| formula | symmetry | measured | theory | orientationally averaged coefficient of linear thermal expansion α<sub>L</sub> at 300 K from fully quasiharmonic r²SCAN calculations [×10⁻⁶ K⁻¹] | r²SCAN fraction of the positive part of CTE(300 K) compensated by modes with γ<sub>i</sub> < 0 [%] |
|---|---|---|---|---|---|
| LuAlO3 | Pnma | - | DFT (r2SCAN) | 7.3 | 0.00 |
| alpha-Fe<sub>2</sub>O<sub>3</sub> | - | linear thermal expansion coefficient = 12.5 10⁻⁶/K | DFT (r2SCAN) | 8.3 | 0.00 |
| orthorhombic La<sub>2</sub>OTe<sub>2</sub> | Ibam | - | DFT (r2SCAN) | 16.0 | 0.00 |
| cubic CsPaO<sub>3</sub> | Pm-3m | - | DFT (r2SCAN) | 9.7 | 5 |
| monoclinic TiNb<sub>7</sub>N<sub>12</sub> | Pm | - | DFT (r2SCAN) | 6.9 | 0.00 |
| hexagonal Zr<sub>5</sub>ZnSn<sub>3</sub> | P6<sub>3</sub>/mcm | - | DFT (r2SCAN) | 9.3 | 0.00 |
| tetragonal PbGd<sub>4</sub>Se<sub>3</sub> | I4/mmm | - | r2SCAN+rVV10 | 12.6 | 0.00 |
| MgZnAlO2(BO3) | Pbam | - | DFT (r2SCAN) | 8.3 | 0.00 |
| NdTaO4 | I222 | NdTaO4 (fergusonite, C2/c): linear thermal expansion coefficient = 9.87 10⁻⁶/K (dilatometry) | DFT (r2SCAN) | 10.0 | 0.00 |
| Ti4W8Au3 | I4/mmm | - | DFT (r2SCAN) | 7.1 | 1 |